Task: estimate the r²SCAN+rVV10 result for tris(acetylacetonato)ruthenium adsorbed on (3 NH2 + 1 NH3) per 4 top Al atoms on AlN(0001) (1.00 nm² supercell) (remark: crowded by its periodic images; the polar slab has an unscreened field).
Answer: shortest distance from the molecule's H to the surface's N 2.59 Å and net Bader charge on the adsorbed molecule -0.03 e

Q: What does r²SCAN+rVV10 give for H2 adsorbed on amorphous Si3N4 with 4.3 NH2 and 4.3 NH per nm², carrying the product of Ru(chd)(CO)3 → Ru(chd)(CO)2* + CO (1.16 nm² supercell) (remark: one patch of a glass that a learned potential made; the slab has a lower form)?
A: The shortest distance from the molecule's H to the surface's N is 2.70 Å and the net Bader charge on the adsorbed molecule is -0.01 e.